compound  case  theory  remark  solute binding energy relative to a substitutional site in bulk Al3Sc, negative if bound [eV]
Σ5 (310)[001] symmetric tilt CSL boundary in L1₂ Al3Sc with Sc substituted by Ni  most open Sc substitutional site, solute coverage 1/1.06 nm⁻²  r²SCAN  not checked against measurements; the solute relaxes over 1 Å off that site  -0.10
Ru on Sc sites at the coincidence-matched interface of bilayer graphene with Al3Sc(111)  solute at the most compressed Sc position (substitutional), 0.87 nm² per solute, 3:16 matched surface cells, 30° in-plane twist, 1.8% and 1.8% strain on graphene  r2SCAN+rVV10  not checked against measurements; an idealized interface, with no sites tried inside the graphene  -0.78